DFT results

the gas-phase dissociative ionization e⁻ + SH(OEt) → SH + OEt⁺ (rearranged) + 2 e⁻ by CCSD(T)//ωB97X-D3(BJ) (remark: not checked against measurements) -> thermochemical onset at 0 K 8.86 eV